When In2AlGaP2As2 [Fmm2] is calculated with DFT (LDA), the energy of mixing ΔE_mix (reference states: InGaPAs and InAlPAs, both in space group Pmm2) is 0.952 meV/atom, the G_H is 38.01 GPa, the VRH Young's modulus is 97.07 GPa, the Poisson's ratio from the Hill-averaged bulk and shear moduli is 0.277, the Vickers hardness predicted by an empirical model is 5.740 GPa and the longitudinal wave velocity of the polycrystalline aggregate is 5.090 km s⁻¹.